DFT results

Crystal; Symmetry; Case; Theory; Remark; Result
elementary step MoF6* → MoF5* + F* on the Si termination of Mo3Si(110) at 7.4 nm⁻² Cl precoverage; -; supercell area of 1.35 nm²; r²SCAN+rVV10//rev-vdW-DF2; "the same calculation in rev-vdW-DF2 missed its lab check on clean surfaces' barriers; the layer rearranges into a higher form than its reference, and a lower one may exist"; reaction barrier measured from the adsorbed reactant 0.15 eV
a free-standing (001) film of 6 cation layers cut from monoclinic (P21/c) Hf0.5Zr0.5O2; -; Hf and Zr in alternate planes, 2×1 cell, bare, doped with 1 La for Hf and 1 interstitial H per 53 Å² cell, dopants in the middle layers; PBEsol on r²SCAN+rVV10 geometries; not checked against measurements; energy to dissolve hexagonal La2O3 along with H2O in the host and precipitate monoclinic HfO2 0.324 eV per La
H/NbN(100) with 5.2 H atoms nm⁻² adsorbed on the originally clean surface; -; reaction 1/2 H2(g) → H(surface), 0.78 nm² supercell; r²SCAN+rVV10; "not checked against measurements; a rebuilt layer, which a real surface needn't reach"; "mean energy change of the reaction on going from zero to this coverage -0.06 eV; interval-averaged reaction energy (coverage from 2.6/nm² to the current coverage) -0.08 eV"
Ir(CH2CHCH2)(CO)3* dissociation to Ir(CH2CCH2)(CO)3* + H* on O/Ir(111) with 7.4 O atoms/nm²; -; supercell area of 1.61 nm²; RPBE//rev-vdW-DF2; "a ligand is bound by another atom than usual; an adsorbed state may be short-lived; the barrier may be far too high, as the path may not begin at the reactant's lowest pose"; reaction barrier measured from the adsorbed reactant 1.00 eV
adsorbate-free Pt(111); -; "N atom (in N2; bonded to N) of reacted N2O (split into N2 (on Pt) and O (on Pt)), adsorbed at an areal density of 0.94/nm²"; r²SCAN ΔSCF on r²SCAN+rVV10 geometries; "not checked against measurements; other products may be lower"; "core-level N 1s binding-energy shift (relative to N bonded to N and O in gaseous N2O, after adding the adsorbate-free surface's work function) -7.42 eV; initial-state part of the N 1s shift (relative to N bonded to N and O in gaseous N2O, after adding the adsorbate-free surface's work function) -2.51 eV; final-state (screening) part of the N 1s shift (relative to N bonded to N and O in gaseous N2O, after adding the adsorbate-free surface's work function) -4.91 eV"
Hf(NEtMe)4 adsorbed on fluorinated β-Ga2O3(010), with 2.9 terminal F and 8.7 bridging F per nm²; -; not dissociated, surface concentration 0.49E14 cm-2; rev-vdW-DF2//r²SCAN+rVV10; "not checked against measurements; the surface is metastable, as it has a lower form; a bond of the surface opens"; binding energy to the surface (negative if bound) -3.16 eV
clean (100) surface of tantalum; -; recoil ejection of Ta from the surface, outward impulse perpendicular to the surface on the uppermost Ta atom with 9 Ta–Ta bonds to the slab, recoil energy 9.841 eV, 0 K cell of area 0.87 nm², single simulation; r²SCAN molecular dynamics; -; "pull-back force on Ta at 16.53 fs 3.57 eV/Å; pull-back force on Ta at 35.06 fs 3.78 eV/Å; pull-back force on Ta at 52.64 fs 3.43 eV/Å; pull-back force on Ta at 77.42 fs 2.76 eV/Å; pull-back force on Ta at 107.81 fs 1.94 eV/Å; pull-back force on Ta at 143.53 fs 1.30 eV/Å"
the gas-phase ligand exchange SnH3Cl + BH3 → SnH4 + BH2Cl; -; -; transition-state theory with Eckart tunneling on r²SCAN-D4//ωB97X-D3(BJ); "not checked against measurements; overstated, as the saddle lies below the reactants"; "log10(k∞/cm³ molecule⁻¹ s⁻¹) at 100 °C -12.2; log10(k∞/cm³ molecule⁻¹ s⁻¹) at 200 °C -12.3; log10(k∞/cm³ molecule⁻¹ s⁻¹) at 300 °C -12.3; log10(k∞/cm³ molecule⁻¹ s⁻¹) at 400 °C -12.3"
4H-SiC; -; substitutional boron impurity at the carbon site complexed with a substitutional vanadium impurity at the silicon site, 4H polytype, charge -1, spin 1/2, on the quasi-cubic site of C and the quasi-cubic site of Si, about Cs symmetry, nucleus: Si with 3 C at 1.90 to 1.92 Å and 1 B at 1.92 Å, 3.21 Å from the atom with the most spin, mean of 2 alike; PBEsol on HSE06 geometries; "a mean over unlike nuclei or directions; sensitive to the k-mesh; the isotropic part lacks core polarization"; "²⁹Si isotropic hyperfine coupling constant -37.4 MHz; anisotropic part b of the silicon-29 hyperfine interaction (where A∥ = a + 2b) -1.34 MHz"
Cu2O; Pn-3m, No. 224; Cl_O-V_O complex, minimum-energy configuration at every charge state; r2SCAN meta-GGA; not checked against measurements; "lowest of the three principal elastic dipole components, charge +1, Fermi level pinned to the VBM (positive = lattice dilation) -1.7 eV; second-largest principal value of the elastic dipole tensor Pij at q = +1 with the Fermi level at the valence band edge (positive sign for expansion) -0.9 eV; most positive principal value of the elastic dipole tensor for charge state +1, Fermi level pinned at the VBM (positive for an expansive defect) -0.5 eV"
Ge–Si bond oxidation reaction between GeH3-SiH3 (cluster representation of SiGe) and the aqueous H2O2/NH3 system; -; stepwise oxidation mechanism, with 3 additional explicit waters, etchant as a preformed complex at 1 M; ωB97M-V/SMD//B3LYP-D4; "this method missed its lab check; the change with temperature is unreliable; ωB97M-V's barriers for Ge and SiGe are far above those from measured etch rates"; "ΔG‡ at 80 °C (maximum rise in G from the reactants or any prior minimum) 91.8 kJ mol⁻¹; decadic logarithm of the Eyring–Polanyi rate per bond in s⁻¹ at 80 °C with the pre-formed etchant complex at 1 mol dm⁻³ -0.7"
GaSb; F-43m; Si on Ga's site at the Sb core of the 30° Shockley partial, Burgers vector 1/6⟨112⟩, line along ⟨110⟩, glide plane (111), core structure: glide set, with its core atoms paired along the line, one defect per 17.3 Å of line; HSE06 on r²SCAN geometries; "the same calculation in r2SCAN missed its lab check in Si; includes the potential of a charged line, which depends on the cell; an electronic state is unsure"; "defect–dislocation interaction energy, attraction counted as positive, Fermi energy 0.1 eV above the valence band edge 0.06 eV; defect–dislocation interaction energy, attraction counted as positive, Fermi energy 0.65 eV above the valence band edge 0.39 eV"
α-Al2O3; -; Ga_Al-Ge_Al complex, charge state 0, total spin 1/2, approximate point group C3; DD-PBE0 on HSE06 geometries; this charge is never the stable one; "N↑ − N↓ summed over all Al atoms 0.01 electrons; N↑ − N↓ summed over all Ga atoms 0.00 electrons; N↑ − N↓ summed over all Ge atoms 0.40 electrons; N↑ − N↓ summed over all O atoms 0.59 electrons"
alpha-GaN; -; Mo_Ga defect, q = +3; PBEsol (partly with r²SCAN force constants) + T-matrix; "not checked against measurements; the defect's scattering is probably a little low; a charged defect's resonance can depend on the cell's size; from a small supercell, whose images affect the defect strongly"; lowest frequency of resonant phonon scattering, identified from phase shifts, sharp or broad 6.7 THz
diamond cubic Si; -; Ge_Si-C_i complex, spin magnetic moments of 1 and 0 μB in charge states +1 and 0, respectively; HSE06 hybrid DFT; such values missed their lab check; "emission bandwidth at 0 K for electron capture by a center of charge +1 0.14 eV; emission FWHM at 0 K for hole capture in charge state 0 0.13 eV"
TaSi2; P6222, No. 180; potassium diffusion via vacancies, on the Si sublattice, in a pair with one Si vacancy; optB86b-vdW on r²SCAN geometries; the same calculation in r2SCAN missed its lab check; Ea for diffusion at constant cv 0.59 eV
amorphous oxide of Ga and Zn in the atomic ratio 5:1; -; "O atom (bonded to 3 Ga; 3.60 Å from the defect) at interstitial H (charge +1; as a hydroxyl; nearest metals Ga at 2.5 Å, Ga at 2.6 Å, Ga at 2.6 Å, Ga at 2.7 Å and Ga at 3.3 Å)"; r2SCAN meta-GGA; "such values missed their lab check; a learned potential made the glass; includes a lasting rearrangement of the glass"; "¹⁷O quadrupole coupling C_Q (eQV_zz/h) -4.71 MHz; asymmetry parameter η of the electric field gradient tensor 0.78"
cubic BAs; F-43m, No. 216; As_B-H_i complex, charge -1, atom: As with 3 B at 2.03 to 2.05 Å and 1 As at 2.59 Å, bonded to the defect's own As; r²SCAN ΔSCF; "such values missed their lab check; one k-point can split like atoms by about 0.3 eV"; initial-state term of ΔEB(As 3d) (defective minus perfect crystal) -0.92 eV
bilayer of GaSe-type Ga2SSe (S-Ga-Ga-Se from the bottom) on HfS2 midway between AbC AccA and AbC BaaB stacking; -; bottom-up stacking notation, uppercase anions, strained into a commensurate 1×1 cell; rev-vdW-DF2; not checked against measurements; change in electrostatic potential from the bottom vacuum to the top vacuum 262.9 mV
monoclinic ZrO2; P21/c, No. 14; Au_Zr defect, M_tot = 1 μ_B at q = -2, M_tot = 0 μ_B at q = -3, metastable state at q = -3; DD-r²SCAN; "the host also self-traps holes; such barriers missed their lab check, and real ones can be far lower"; Marcus hole-capture barrier, q = -3 1.22 eV
bilayer of GaSe-type Ga2SeTe (Te-Ga-Ga-Se from the bottom) on ZrSe2 in AbC CaaC stacking; -; bottom-up stacking notation, uppercase anions, strained into a commensurate 1×1 cell; HSE06-D3(BJ) on r²SCAN+rVV10 geometries; "not checked against measurements; sensitive to the layer spacing, which this method didn't relax"; energy relative to AbC AbbA stacking 139.94 meV per unit cell
ordered Hf0.5Zr0.5O2; Pc, No. 7; F_O-Ga_Hf complex, polar orthorhombic phase, Hf and Zr in alternate (001) planes, charge -1, spin 1/2, on the O site with 2 Hf and 1 Zr at a mean 2.11 Å, about C1 symmetry, nucleus: F with 1 Hf at 2.07 Å and 1 Zr at 2.20 Å, part of the defect, 2.54 Å from the atom with the most spin; HSE06 hybrid DFT; this charge is never the stable one; "Voronoi spin population of the atom 0.039 electrons; s-orbital spin population in the atom's PAW sphere 0.003 electrons; atomic p spin population ρp (PAW sphere) 0.011 electrons"
TiSi; Pnma, No. 62; cleavage on the (100) plane, FeB prototype, lattice setting b < c < a, cleavage between planes spaced 0.96 Å, both surfaces ending in Ti; RPBE on rescaled r²SCAN geometries; not checked against measurements; "relaxed W_sep (1×1 cell, total for the two surfaces) 4.29 J m⁻²; sum of the unrelaxed surface energies of the two cleavage faces (γ1 + γ2) 4.88 J m⁻²; maximum traction under rigid separation (estimated at the r2SCAN peak-traction opening) 27.9 GPa"
baddeleyite-type HfO2; -; Be_Hf defect, charge 0, atom: Hf with 7 O at 2.03 to 2.27 Å and 1 Be at 2.78 Å, 2.8 Å from the defect; r²SCAN ΔSCF; "such values missed their lab check, which had only other elements; metastable, as the same atoms form a lower defect; the frozen core may make Hf's shifts 10 to 20% too large"; "Hf 4f BE shift vs. pristine crystal -0.04 eV; initial-state term of ΔEB(Hf 4f) (defective minus perfect crystal) -0.05 eV; final-state term of the Hf 4f CLS (referenced to the defect-free bulk) 0.01 eV"